Calculated properties

Lu2La2N3F3 (space group Pm) ((001) in-plane biaxial strain of +1%) was studied in r2SCAN, where its distance from La to its farthest first-shell neighbor equals 2.739 Å and its lattice strain perpendicular to the (001) planes equals -1.023 %.

Na2LaYO4 (space group C2/m) (-2% uniaxial strain along [100]) was studied in r2SCAN, where its distance from La to its farthest first-shell neighbor equals 2.438 Å and its strain averaged over the two transverse directions equals 0.262 %.

CeLaZn4 (space group Imm2) (+0.75% biaxial strain in the (001) plane) was studied in PBEsol, where its distance from La to its farthest first-shell neighbor equals 3.768 Å and its lattice strain perpendicular to the (001) planes equals -1.128 %.

Within PBEsol, LaYAl2O6 (space group Imm2) is found to have a distance from La to its farthest first-shell neighbor of 2.978 Å.

Within PBEsol, NaLaAg2Zn2 (space group Cm) (+0.8% uniaxial strain along [010]) is found to have a distance from La to its farthest first-shell neighbor of 3.778 Å and a strain averaged over the two transverse directions of -0.258 %.